When Ba2CrS2Br2 in I4/mmm is calculated with r2SCAN+rVV10, the ρ is 4.67 g/cm^3, the E_compound − E_competing phases is -7 meV per atom and the cohesive energy per atom is 4.53 eV/atom. We ran r2SCAN, from the Fermi surface on rhombohedral Lu3IrSiTe2 in R3m, No. 160 and found that its direction-averaged plasma frequency is 2.84 eV. We ran DFT (r2SCAN) on orthorhombic BaPbTi2O6 in Amm2, No. 38 and found that its ρ is 6.83 g/cm^3 and its cohesive energy per atom is 6.10 eV/atom. We ran DFT (r2SCAN) on monoclinic SrCa(TeO3)2 in P21/c, No. 14 and found that its maximum eigenvalue of the hole effective-mass tensor is 23.77 mₑ, its minimum splitting between the top two valence bands near the VBM is 0.11 eV, its mean effective mass m* of the heavier charge carrier is 1.79 mₑ and its ratio of the larger to the smaller of the average electron and hole effective masses is 1.06. When hexagonal MoN2 in P63/mmc, No. 194 is calculated with DFT (r2SCAN), the mean atomic volume is 9.5 A^3/atom. We ran r2SCAN+rVV10 on Sb2O3 in Cc and found that its total magnetic moment per atom is 0.00 μB/atom. When orthorhombic InSiP2N5 in P212121, No. 19 is calculated with DFT (r2SCAN), the total magnetic moment per atom is 0.00 μB/atom. We ran r2SCAN, Reuss's bound at 300 K on NaInS2 in R-3m and found that its bulk modulus in the Reuss approximation at T = 300 K from the r2SCAN meta-GGA is 48 GPa. We ran r2SCAN+rVV10 with independent particles and HSE06's gap on orthorhombic LiAg3Te4 in Pnma, No. 62 and found that its independent-particle electronic dielectric constant is 14.59, its spread in the absorption edge across light polarizations is 0.34 eV, its photovoltaic efficiency limit for an absorber thickness of 30 nm is 16.9 % and its α at λ = 589 nm is 54.09 per μm. When orthorhombic LiGa(CN2)2 in C222, No. 21 is calculated with hybrid DFT (HSE06), the calculated Eg (direct) is 5.32 eV. We ran r2SCAN, of the electrons alone, at long wavelengths on Rb2CO3 in P63/mmc and found that its refractive index is 1.522 and its optical birefringence is 0.121. In the lab, SbOCl (P21/c) shows a density of 4.31 g/cm³ (directly measured density). When monoclinic SbOCl in C2/m, No. 12 is calculated with r2SCAN+rVV10, the ρ is 4.41 g/cm^3, the E_compound − E_competing phases is 16 meV per atom and the cohesive energy per atom is 3.64 eV/atom. When Li4FeSb2 in Cm is calculated with DFT (r2SCAN), the ΔHf is -0.50 eV/atom. When monoclinic CsAuCl3 in P2/m, No. 10 is calculated with DFT (r2SCAN), the Drude plasma frequency anisotropy ratio at the r2SCAN level (largest over second largest of the three axes) is 8.5. We ran r2SCAN+rVV10 on Li4MoO5 in P-1 and found that its ρ is 3.90 g/cm^3 and its cohesive energy per atom is 4.99 eV/atom. We ran DFT (r2SCAN) on Ca2Pd2In in C2/c and found that its ΔHf is -0.77 eV/atom.